Calculated properties

Task: estimate the HSE06 result for Zn2SnGeP4 (space group I-4).
Answer: κ_L along a at room temperature (HSE06, BTE) 32.84 W/mK, HSE06-BTE κ_l ∥ b at room temperature 32.84 W/mK, lattice thermal conductivity along the c axis at room temperature (BTE, HSE06) 32.75 W/mK, phonon MFP at 50% of cumulative κ_L at room temperature from the HSE06 Boltzmann transport equation 456.1 nm, average lattice thermal conductivity without isotope scattering at room temperature from the Boltzmann transport equation using HSE06 35.52 W/mK and proportion of heat-carrying phonon scattering due to 4-phonon interactions at room temperature (Peierls-Boltzmann equation, HSE06 hybrid functional) 10.0 %

Task: estimate the HSE06 result for chernovite (YAsO4) (temperature: 300).
Answer: lattice thermal conductivity along the c axis at room temperature (BTE, HSE06) 16.73 W/mK

Q: What does r²SCAN give for the (10-12) surface of K3GaO3 (space group P63/m)?
A: The surface energy σ is 0.32 J m-2.

Q: What does r²SCAN, of the electrons alone, at long wavelengths give for NaBa4Ga2B8O18Br3 (space group No. 102)?
A: The n_max − n_min is 0.028 and the index of refraction (n) is 1.721.

Task: estimate the r²SCAN result for RuB (space group No. 109).
Answer: electrical resistivity of a square nanowire 8 nm wide at room temperature 39.8 uOhm cm, electron transport relaxation time τ_tr at room temperature (Drude model, r2SCAN, incl. any SOC correction) 7.8 fs, r2SCAN Ziman electron-phonon resistivity at 77 K, SOC-corrected where applicable 2.40 uOhm cm, plasma frequency (r2SCAN, with any SOC correction) 4.71 eV, d ln ρ_e-ph/dT at room temperature (r2SCAN, SOC-corrected where applicable) 0.432 % per K and resistivity along the most resistive direction divided by that along the least resistive (r²SCAN, any spin-orbit correction included) 1.29

Task: estimate the PBEsol result for RbK3O (space group No. 194).
Answer: mass density 1.39 g/cm^3 and N(E_F) 0.25 per eV per atom

Task: estimate the r²SCAN+rVV10 result for NaBi3 (space group No. 123).
Answer: mass density 8.72 g/cm^3, energy above the lowest-energy combination of other phases 65 meV atom⁻¹, cohesive energy (E_coh) 2.31 eV per atom and N(E_F) 0.42 per eV per atom

Task: estimate the r²SCAN result for CaAgI3 (space group No. 12).
Answer: modulus of rigidity 4 GPa and E 10 GPa

Task: estimate the r²SCAN result for BiTe4 (space group R-3m).
Answer: signed spin polarisation of the current (majority +, minority −) 0.00 %, minimum plasma energy ħω_p over all directions 5.68 eV, maximum plasma frequency over all directions 7.40 eV, ρλ 11.3 10⁻¹⁶ Ω m², resistivity × electron MFP, best axis 10.0 10⁻¹⁶ Ω m² and ρλ figure of merit along the least favorable axis 15.6 10⁻¹⁶ Ω m²

Q: What does r²SCAN give for RaIn4S7 (space group No. 7)?
A: The modulus of rigidity is 11 GPa and the E is 30 GPa.

Q: What does r²SCAN, from the optical spectrum give for CuPdAl2O4 (space group No. 166)?
A: The ħω_p (Drude) is 2.84 eV.

Q: What does HSE06 give for TiNb3Te3I5 (space group Cm)?
A: The calculated direct band gap is 1.18 eV.